DFT results

r2SCAN meta-GGA run on interstitial H near the interface of Al2O3 on As-terminated In0.5Ga0.5As(001), As-terminated lower (001) surface of In0.5Ga0.5As adjoining Al2O3 (interface 2), 1.3 Å into In0.5Ga0.5As, attached to 1 As when the charge is +1 and 1 As when it is -1 (remark: one site in one model; shallow levels aren't counted) finished: stable charge across the gap of In0.5Ga0.5As = 1 e